{"compound": "3C-GaP", "system": "Zn_i, 1×10²⁰ cm⁻³ of defects in the +2 charge state, neglecting phonon-carrier scattering", "method": "PBEsol (partly with r2SCAN force constants) + T-matrix and Boltzmann transport", "remark": "the same calculation in r2SCAN missed its lab check on dopants that give free carriers; the defect's scattering is probably a little low", "lattice thermal conductivity at 200 K [W/(m K)]": 53.7, "lattice thermal conductivity at 400 K [W/(m K)]": 29.3, "lattice thermal conductivity at 600 K [W/(m K)]": 20.8}